First-principles data

According to optB88-vdW on rev-vdW-DF2 geometries, an ordered monolayer of the thiol C11H24S (R-SH → RS* + ½ H2, R = undecyl) on pristine Cu(100) (5.26 molecules per nm², 2 per cell) (remark: this kind of calculation missed its lab check; without the metal adatoms that real thiolates bind; such changes were mostly too negative; noisy by about 0.05 eV) has a work function shift relative to the uncoated surface of -1.57 eV.

At the DFT-r2SCAN level, interstitial Al at the Si core of the basal 90° Shockley partial in SiC (space group P63mc) (4H polytype, Burgers vector 1/3⟨1-100⟩, line along ⟨11-20⟩, glide plane (0001), core structure: glide set, with the double-period reconstruction, one defect per 12.3 Å of line) (remark: this method missed its lab check in Si) shows a segregation energy from the bulk (charge state +3) to the dislocation core (charge state +1), Fermi level at mid-gap, sign chosen so that positive means attraction of 2.09 eV, a dislocation binding energy of the defect with charge +3, positive if attractive of 1.02 eV, a dislocation binding energy of the defect with charge +2, positive if attractive of 1.70 eV, a dislocation binding energy of the defect with charge +1, positive if attractive of 3.01 eV and a dislocation binding energy of the defect with charge 0, positive if attractive of 3.92 eV.